Q: What does ωB97M-V//ωB97X-D3(BJ) give for Zn–NiPr2 bond cleavage in gas-phase Zn(NiPr2) (remark: not checked against measurements)?
A: The bond dissociation energy at 0 K is 0.44 eV.

Q: What does PBE0-D3(BJ)//ωB97X-D3(BJ) give for the gas-phase dissociation ZnEt2(NCMe) → ZnEt(NCMe) + C2H5 (NCMe: acetonitrile) (remark: not checked against measurements)?
A: The bond dissociation energy at 0 K is 2.65 eV.

Q: What does r2SCAN-D4//ωB97X-D3(BJ) give for homolytic cleavage of the C–Cl bond in gaseous CCl (remark: not checked against measurements)?
A: The bond dissociation energy at 0 K is 4.30 eV.

Task: estimate the CCSD(T)//ωB97X-D3(BJ) result for the gas-phase dissociation IrMe(CO)2 → IrMe(CO) + CO (remark: not checked against measurements).
Answer: bond dissociation energy at 0 K 1.89 eV

Task: estimate the r2SCAN-D4//ωB97X-D3(BJ) result for the unimolecular gas-phase decomposition of BF(OH)2 to BF(OH) + OH (remark: not checked against measurements).
Answer: bond dissociation energy at 0 K 6.08 eV

Task: estimate the ωB97M-V//ωB97X-D3(BJ) result for the unimolecular gas-phase decomposition of Se(SiH3)2 to Se(SiH3) + SiH3 (remark: not checked against measurements).
Answer: bond dissociation energy at 0 K 3.25 eV

Task: estimate the r2SCAN-D4//ωB97X-D3(BJ) result for the gas-phase dissociation BCl2(NMe2) → BCl2 + NMe2 (remark: not checked against measurements).
Answer: bond dissociation energy at 0 K 4.95 eV

Q: What does B2GP-PLYP-D3(BJ)//ωB97X-D3(BJ) give for the unimolecular gas-phase decomposition of SnCl4(NH3) to SnCl4 + NH3 (remark: not checked against measurements)?
A: The bond dissociation energy at 0 K is 0.61 eV.